compound  space group  functional  result
rhombohedral PbCdS2  R-3m  HSE06  calculated electronic band gap 1.53 eV
monoclinic K2Cu2PuTe4  C2/m  r2SCAN+rVV10  distance between the nearest copper and tellurium atoms 2.64 Å; distance between the nearest plutonium and tellurium atoms 3.06 Å; distance between the nearest potassium and tellurium atoms 3.49 Å
orthorhombic CrRu2Ir  Pnma  r2SCAN  volume 13.5 A^3/atom
Rb2MgCdCl6  R-3m  r2SCAN+rVV10  average Bader volume per Rb atom 28.9 Å^3; average Bader volume per Mg atom 5.4 Å^3; average Bader volume per Cd atom 15.1 Å^3; average Bader volume per Cl atom 31.4 Å^3
monoclinic SrAgZn  C2/m  r2SCAN  interband imaginary permittivity ε″ at 3 eV 4.8; interband imaginary permittivity ε″ at 5 eV 3.4
La2FePtSi4  Amm2  r2SCAN  La 5d partial density of states at the Fermi level per eV per La atom 0.69; La 4f partial density of states at the Fermi level per eV per La atom 0.099; Fe 3d partial density of states at the Fermi level per eV per Fe atom 1.52; Pt 5d partial density of states at the Fermi level per eV per Pt atom 0.29; Si 3p partial density of states at the Fermi level per eV per Si atom 0.25
cubic YScRuPt  F-43m  r2SCAN  real part of the relative permittivity at 633 nm -5.3; imaginary part of the dielectric function at 633 nm 9.7
tetragonal PaPdPN  P4/nmm  r2SCAN  volume 15.6 A^3/atom
hexagonal CaMn2Al9  P6/mmm  r2SCAN  Ca 3d partial density of states at the Fermi level per eV per Ca atom 0.12; Mn 3d partial density of states at the Fermi level per eV per Mn atom 0.43; Al 3p partial density of states at the Fermi level per eV per Al atom 0.11
orthorhombic Cs2Li2HfPo4  C222  r2SCAN+rVV10  absolute value of eQV_zz/h at the hafnium nucleus 91.2 MHz; highest NQR transition frequency for Hf 19.5 MHz; Vzz at the Po nucleus 7.91 ×10²¹ V/m²; asymmetry parameter of the electric field gradient at Po 0.66
rhombohedral RbKV2Cl8  R-3  r2SCAN+U+rVV10  4p orbital population per Rb atom (occupied states) 6.0; rubidium 4p band centre (filled states only, valence band top at zero) -9.94 eV; 3p orbital population per K atom (occupied states) 6.0; potassium 3p band centre (filled states only, valence band top at zero) -12.56 eV; 3d orbital population per V atom (occupied states) 3.4; vanadium 3d band centre (filled states only, valence band top at zero) -2.13 eV
HfIrGe  Pnma  r2SCAN  mean imaginary dielectric constant ε₂ due to interband transitions at wavelengths of 800 to 2500 nm 18
monoclinic Cs2Ni3CoF12  C2/m  r2SCAN+U  m(Co) -3.14 μB
Ca2ZrNi9  R-3m  r2SCAN  m(Ca) -0.04 μB; m(Zr) -0.12 μB
Cs3LiTh3Te8  R-3m  r2SCAN+rVV10  tellurium 5s band centre (filled states only, valence band top at zero) -10.01 eV; 5p orbital population per Te atom (occupied states) 4.7; tellurium 5p band centre (filled states only, valence band top at zero) -1.56 eV
tetragonal Tl2TeAt4  I4/mmm  r2SCAN+rVV10  distance between the nearest tellurium and astatine atoms 3.07 Å; distance between the nearest thallium and astatine atoms 3.67 Å
tetragonal Li4Ag4Au  I4/mmm  r2SCAN  hyperbolic bandwidth 0.00 eV; mean imaginary dielectric constant ε₂ due to interband transitions at wavelengths of 800 to 2500 nm 38
monoclinic CoIrSb6  C2/m  r2SCAN  3d orbital population per Co atom (occupied states) 8.0; cobalt 3d band centre (filled states only, valence band top at zero) -1.98 eV; 5d orbital population per Ir atom (occupied states) 8.2; iridium 5d band centre (filled states only, valence band top at zero) -3.32 eV; 5s orbital population per Sb atom (occupied states) 1.7; antimony 5s band centre (filled states only, valence band top at zero) -9.65 eV
Nd2NF3  C2/m  r2SCAN  electron band mass 2.40 mₑ
trigonal MgZnSnF6  P312  r2SCAN  hole effective mass in the ab plane 1.4 mₑ; mh* along c 1.1 mₑ
K3MgMn2Cl9  P-3m1  r2SCAN+U+rVV10 shifted to the HSE06 gap  direct optical absorption onset E_onset at 1 μm⁻¹ 5.54 eV; calculated absorption threshold measured from the band-gap energy 0.09 eV; direct optical absorption onset E_onset at 10 μm⁻¹ 6.00 eV; linear absorption coefficient (direct transitions, 589 nm) 0.00 per μm; ideal solar cell efficiency η (thickness L = 0.5 μm, direct absorption) 0.0 %
C12H16N6O6  P21/c  r2SCAN+rVV10  E_form -0.16 eV/atom
orthorhombic UTiNb2O10  Fddd  r2SCAN  Vzz at the U nucleus 74.0 ×10²¹ V/m²; asymmetry parameter of the electric field gradient at U 0.13; Vzz at the Ti nucleus -3.76 ×10²¹ V/m²; asymmetry parameter of the electric field gradient at Ti 0.61; absolute value of eQV_zz/h at the titanium nucleus 22.4 MHz; highest NQR transition frequency for Ti 4.62 MHz
tetragonal Pd4Au3Pb  I4/mmm  r2SCAN  Vzz at the Pd nucleus -4.39 ×10²¹ V/m²; asymmetry parameter of the electric field gradient at Pd 0.09; absolute value of eQV_zz/h at the palladium nucleus 70.0 MHz; highest NQR transition frequency for Pd 21.0 MHz; Vzz at the Pb nucleus -16.2 ×10²¹ V/m²; asymmetry parameter of the electric field gradient at Pb 0.00